DFT results

We ran optB88-vdW on a sheet of InGaTe2 in P-3m1 (1 layer) (remark: doubtful: it includes the strain energy of another functional's geometry) and found that its formation energy is -0.25 eV/atom.

We ran DFT-PBEsol on tetragonal ScHfIr2 in I4/mmm and found that its formation energy is -0.95 eV/atom.

When hexagonal La3RhAl3Ge2 in P-62m is calculated with mBEEF (remark: doubtful: it includes the strain energy of another functional's geometry), the formation energy is -0.84 eV/atom.

We ran vdW-DF-cx on monoclinic RhAs2 (rhodium diarsenide) in P2_1/c (remark: doubtful: it includes the strain energy of another functional's geometry) and found that its formation energy is -0.50 eV/atom.

We ran MACE-MPA-0 (machine-learned potential) on tetragonal LaSnO in P4/nmm and found that its formation energy is -2.31 eV/atom.

We ran SevenNet-l3i5 (machine-learned potential) on monoclinic TaMnFe2Co4As4 in Pm and found that its formation energy is -0.27 eV/atom.

We ran mBEEF on monoclinic ordered MoS0.5Se0.5Te in C2/m (remark: doubtful: it includes the strain energy of another functional's geometry) and found that its formation energy is -0.46 eV/atom.

In the lab, Cu3Si (phase not stated) shows a formation enthalpy of -13.6 kJ/mol, or -0.0352 eV/atom. We ran DFT-HSE06 on cubic Cu3Si (tricopper silicide) in Pm-3m (remark: doubtful: it includes the strain energy of another functional's geometry) and found that its formation energy is -0.03 eV/atom.

We ran DFT-HSE06 on Sr3MgIn in Cmcm (remark: doubtful: it includes the strain energy of another functional's geometry) and found that its formation energy is -0.23 eV/atom.

When Ag2ClF2 in Fddd is calculated with DFT (LDA) (remark: doubtful: it includes the strain energy of another functional's geometry), the formation energy is -0.96 eV/atom.

We ran DFT-HSE06 on triclinic Zn3CdHg2S6 in P1 and found that its formation energy is -0.69 eV/atom.

In experiments on VS (phase not stated), the formation enthalpy is -188 kJ/mol (298 K). We ran DFT (LDA) on MnP-type vanadium monosulfide (remark: doubtful: it includes the strain energy of another functional's geometry) and found that its formation energy is -1.15 eV/atom.